Simulation summary

## Hf(NH3)(N(CH3)2)4 on HfN(100) (Hf/N-terminated)
rev-vdW-DF2 results
shortest bond from adsorbate Hf to surface N: 2.33 Å
shortest bond from adsorbate Hf to surface Hf: 3.18 Å
shortest bond from adsorbate N to surface Hf: 2.31 Å
longest Hf-N bond length within the adsorbate: 2.44 Å
longest C-N bond length within the adsorbate: 1.48 Å